First-principles data

- H-LaBO3 (P21/m, no. 11), F-for-O substitution (F(O)), 4f (0.34, 0.02, 0.67), growth limit minimizing the defect's ΔHf: r2SCAN with HSE06 band edges formation energy at the VBM for charge state +1 -2.59 eV, formation energy at the VBM for charge state 0 2.30 eV, formation energy at the VBM for charge state -1 6.66 eV
- ordered Sr2.5Ca0.5AlO4F (Fmm2, no. 42), Cr-for-Al substitution (Cr(Al)), in the growth limit that most favours this defect: r2SCAN with HSE06 band edges formation energy at the VBM for charge state +3 -4.21 eV, formation energy at the VBM for charge state +2 -3.65 eV, formation energy at the VBM for charge state +1 -2.08 eV, formation energy at the VBM for charge state 0 1.18 eV, formation energy at the VBM for charge state -1 5.60 eV, formation energy at the VBM for charge state -2 10.72 eV